First-principles data

| Compound | Symmetry | System | Functional | Formation energy [eV] |
|---|---|---|---|---|
| Ti6CN5 | P-1 | neutral C interstitial, 24-atom cell, from the pure elements | PET-MAD-S 1.6 (machine-learned potential) | 5.58 |
| Au7Cu | Fm-3m | neutral Au vacancy defect (next to 12 Au), Au-rich environment, 32 atoms per supercell | PET-OMat-S (machine-learned potential) | 0.17 |